[PBEsol+U] (001) scheelite-type scandium orthovanadate surface, 7.9 Å thick: surface energy γ = 0.64 J/m2